DFT results

## Nb2PTe2 (space group R-3m)
r2SCAN+rVV10 results
net magnetic moment: 0.00 μB/atom

## Sc2S5C4N4 (space group C2/m)
DFT (LDA) results
net magnetic moment: 0.00 μB/atom

## HgAg2GeF8 (space group P2)
r2SCAN+D4 results
net magnetic moment: 0.00 μB/atom

## intermetallic TiGa2 (space group Cmcm)
DFT-r2SCAN results
net magnetic moment: 0.00 μB/atom

## scandium niobium nitride ScNbN2 (space group R3m)
DFT-r2SCAN results
net magnetic moment: 0.00 μB/atom

## K3BH4Cl2 (space group I-4m2)
r2SCAN+rVV10 results
net magnetic moment: 0.00 μB/atom

## cerium platinum silicide CePt5Si (space group P4/mmm)
DFT-r2SCAN results
net magnetic moment: 0.00 μB/atom

## intermetallic Au2Ga2Sn (space group I4/mmm)
DFT-r2SCAN results
net magnetic moment: 0.00 μB/atom